DFT results

crystal; case; theory; remark; result
dissociation of adsorbed CH3CH2OH into adsorbed CH3CH2O and H on Mo(110) at an EtCp precoverage of 2.3 nm⁻²; periodic surface cell of 1.75 square nanometres; rev-vdW-DF2; this method missed its lab check on clean surfaces' barriers; "energy barrier for the surface reaction from the adsorbed initial state 0.16 eV; reverse barrier referenced to the products adsorbed separately 1.91 eV"
SiH3Cl(ads) → SiH2Cl(ads) + H(ads) over O-precovered (13.4 per nm²) Ru/Si-terminated RuSi(110) of the CsCl type; periodic surface cell of 0.97 square nanometres; optB88-vdW//rev-vdW-DF2; "the same calculation in rev-vdW-DF2 missed its lab check on clean surfaces' barriers; the surface itself rearranges; the layer rearranges into a lower form than its reference; it may split as it lands; the layer has a lower arrangement that the search missed; counts from the reactant's rearranged layer; may include a further rebuilding of the surface"; energy barrier for the surface reaction from the adsorbed initial state 1.67 eV
splitting of surface-bound SiCl4 into surface-bound SiCl3 and one chlorine adatom on the Si termination of C54-TiSi2(111) precovered with CH3CH(CH3)O at an areal density of 3.7 nm⁻²; periodic surface cell of 1.36 square nanometres; RPBE//rev-vdW-DF2; "the surface itself rearranges; the barrier may be too low, as DFT didn't follow the whole path; the reactant is unbound in this method, so this means little"; energy barrier for the surface reaction from the adsorbed initial state 1.09 eV
reaction Cu(Me-amd)* → Cu(CH3NC(CH3)NCH2)* + H* on Al-terminated θ-CuAl2(001) precovered with 21.9 Cu per nm²; 1.46 nm² cell, Me-amd: N,N'-dimethylacetamidinate; RPBE//rev-vdW-DF2; "the surface itself rearranges; the layer rearranges into a lower form than its reference; an adsorbed state may be short-lived; the layer has a lower arrangement that the search missed; counts from the reactant's rearranged layer; the top may be too high, as its layer is in a higher form than the reactant's; the layer is metastable"; energy barrier for the surface reaction from the adsorbed initial state 1.79 eV
the reaction Ru(acac)2(CO)* → Ru(acac)(CO)* + acac* on Ru(10-15); acac: acetylacetonate; r2SCAN+rVV10//rev-vdW-DF2; "the same calculation in rev-vdW-DF2 missed its lab check; the barrier may be too low, as DFT didn't follow the whole path"; energy barrier for the surface reaction from the adsorbed initial state 0.40 eV
reaction SiH3Cl* → SiH2Cl* + H* on Si-terminated CoSi2(111) precovered with 1.3 iPr-amd per nm²; 1.49 nm² cell, iPr-amd: N,N'-diisopropylacetamidinate; RPBE//rev-vdW-DF2; "DFT didn't follow the whole path; the reactant is unbound in this method, so this means little"; energy barrier for the surface reaction from the adsorbed initial state 1.02 eV
reaction AlH3(N(CH3)3)* → AlH3* + N(CH3)3* on Al-terminated Al3Ta(110) precovered with 17.9 Ta per nm²; periodic surface cell of 1.4 square nanometres; rev-vdW-DF2; "this method missed its lab check on clean surfaces' barriers; a bond is so stretched that an adsorbate may be little more than its pieces; an adsorbed state may be short-lived; it may split as it lands; further bonds break past the saddle"; energy barrier for the surface reaction from the adsorbed initial state 0.90 eV
reaction Ru(acac)3* → Ru(CH3C(O)CC(CH3)O)(acac)2* + H* on Al-terminated RuAl(100) precovered with 1.9 CH3CH(CH2)CH3 per nm²; 1.61 nm² cell, acac: acetylacetonate; RPBE//rev-vdW-DF2; -; "energy barrier for the surface reaction from the adsorbed initial state 2.44 eV; ΔETS relative to the clean surface (gas-phase reference for both) 0.16 eV"
reaction Ni(Me-amd)2* → Ni(CH3NC(CH3)NCH2)(Me-amd)* + H* on Al/Ni-terminated NiAl(110) precovered with 21.9 Ni per nm²; 1.64 nm² cell, Me-amd: N,N'-dimethylacetamidinate; rev-vdW-DF2; "this method missed its lab check on clean surfaces' barriers; the surface itself rearranges; the program warned about an electronic state"; energy barrier for the surface reaction from the adsorbed initial state 0.61 eV
the reaction CH2CH* → CH2* + CH* on Ir(100); -; optB88-vdW//rev-vdW-DF2; the same calculation in rev-vdW-DF2 missed its lab check; energy barrier for the surface reaction from the adsorbed initial state 0.79 eV
decomposition of adsorbed CHCCO to adsorbed CHC and adsorbed CO on the Rh(100) surface; -; r2SCAN+rVV10//rev-vdW-DF2; the same calculation in rev-vdW-DF2 missed its lab check; energy barrier for the surface reaction from the adsorbed initial state 0.40 eV
the reaction H2O* → OH* + H* on Si-terminated Mo3Si(110) precovered with 17.7 O per nm²; 1.35 nm² cell; optB88-vdW//rev-vdW-DF2; "the same calculation in rev-vdW-DF2 missed its lab check on clean surfaces' barriers; the surface itself rearranges; the layer rearranges into a lower form than its reference; the layer has a lower arrangement that the search missed; the barrier may be far too high, as the path may not begin at the reactant's lowest pose; counts from the reactant's rearranged layer; the top may be too high, as its layer is in a higher form than the reactant's; may include a further rebuilding of the surface; only an estimate, as no saddle converged"; energy barrier for the surface reaction from the adsorbed initial state 2.79 eV
formation of Al(CH3)2* and Cl* from Al(CH3)2Cl* on the Al/Co-terminated CoAl(110) slab with CO preadsorbed at a surface density of 6.6 nm⁻²; periodic surface cell of 0.91 square nanometres; r2SCAN+rVV10//rev-vdW-DF2; "the same calculation in rev-vdW-DF2 missed its lab check on clean surfaces' barriers; the slab's lower magnetic state isn't used"; energy barrier for the surface reaction from the adsorbed initial state 0.50 eV
reaction Ti(N(CH3)2)3Cp(NH)* → Ti(HN(CH3)2)(N(CH3)2)2CpN* on N/Ti-terminated TiN(100); -; RPBE//rev-vdW-DF2; "only an estimate, as no saddle converged; further bonds break past the saddle"; energy barrier for the surface reaction from the adsorbed initial state 0.91 eV
SiH2Cl2* → SiH2Cl* + Cl* on W-precovered, Si-terminated tetragonal WSi2(112) (18.5 W/nm²); periodic surface cell of 1.24 square nanometres; rev-vdW-DF2; "this method missed its lab check on clean surfaces' barriers; the surface itself rearranges; an adsorbed state may be short-lived; it may split as it lands; the layer is metastable; only an estimate, as no saddle converged; further bonds break past the saddle"; energy barrier for the surface reaction from the adsorbed initial state 0.05 eV
the reaction AlF3* → AlF2* + F* on Pt(111); -; optB88-vdW//rev-vdW-DF2; the same calculation in rev-vdW-DF2 missed its lab check; "energy barrier for the surface reaction from the adsorbed initial state 1.27 eV; Ea,app (from the gas-phase reactant) 0.20 eV"
reaction CoCp(CO)2* → Co(CO)2* + (Cp)* on Co/Si-terminated CoSi(100) precovered with 5.1 I per nm²; periodic surface cell of 1.56 square nanometres; RPBE//rev-vdW-DF2; "DFT didn't follow the whole path; the reactant is unbound in this method, so this means little"; energy barrier for the surface reaction from the adsorbed initial state 1.52 eV
reaction (Cp)* → cyclo[CCHCHCHCH]* + H* on Si-terminated MnP-type RhSi(011) (axes b < a < c) precovered with 12.6 Si per nm²; periodic surface cell of 1.58 square nanometres; r2SCAN+rVV10//rev-vdW-DF2; "the same calculation in rev-vdW-DF2 missed its lab check on clean surfaces' barriers; the surface itself rearranges; the barrier may be too high, as the path starts above the reactants' lowest state; the search may have missed a lower arrangement of the layer"; "energy barrier for the surface reaction from the adsorbed initial state 1.41 eV; reverse barrier referenced to the products adsorbed separately 1.47 eV"
the reaction SiH3N(CH3)2* → N(CH3)2* + SiH3* on Si-terminated tetragonal MoSi2(112) precovered with 19.4 Mo per nm²; 1.24 nm² cell; rev-vdW-DF2; "this method missed its lab check on clean surfaces' barriers; the surface itself rearranges; the layer rearranges into a lower form than its reference; an adsorbed state may be short-lived; it may split as it lands; the barrier may be too high, as the path starts above the reactants' lowest state; the layer rearranges into a higher form than its reference, and a lower one may exist"; energy barrier for the surface reaction from the adsorbed initial state 1.30 eV
SiH2I2* → SiHI2* + H* on the Ni-terminated (100) surface of δ-Ni2Si (b < a < c setting) with 2.9 PF3/nm² preadsorbed; periodic surface cell of 1.05 square nanometres; r2SCAN+rVV10//rev-vdW-DF2; "the same calculation in rev-vdW-DF2 missed its lab check on clean surfaces' barriers; the layer rearranges into a higher form than its reference, and a lower one may exist; a pose with a barely broken bond is lower; an adsorbate has partly split; an adsorbed state may be short-lived; it may split as it lands"; energy barrier for the surface reaction from the adsorbed initial state 0.03 eV
the reaction SiH3Cl* → SiH2Cl* + H* on Ni/Si-terminated NiSi(111) precovered with 8.6 CO per nm²; 1.16 nm² cell; optB88-vdW//rev-vdW-DF2; "the same calculation in rev-vdW-DF2 missed its lab check on clean surfaces' barriers; the surface itself rearranges"; "energy barrier for the surface reaction from the adsorbed initial state 1.15 eV; Ea,app (from the gas-phase reactant) 0.61 eV"
Al(N(CH3)2)3F(a) → Al(N(CH3)2)2F(a) + N(CH3)2(a) on Al-terminated D0_23-type ZrAl3(110); -; optB88-vdW//rev-vdW-DF2; the same calculation in rev-vdW-DF2 missed its lab check; energy barrier for the surface reaction from the adsorbed initial state 0.38 eV
reaction cyclo[CCHCHCHCHCHCHCH]* → CHCHCHCHCHCCHCH* on Al/Cu-terminated η2-CuAl(001) (axes b < c < a); -; optB88-vdW//rev-vdW-DF2; the same calculation in rev-vdW-DF2 missed its lab check; energy barrier for the surface reaction from the adsorbed initial state 1.21 eV
reaction Mo((CH3)3CN)2(N(CH3)2)* → Mo((CH3)3CN)2* + N(CH3)2* on Si-terminated Mo5Si3(110); -; optB88-vdW//rev-vdW-DF2; the same calculation in rev-vdW-DF2 missed its lab check; energy barrier for the surface reaction from the adsorbed initial state 0.15 eV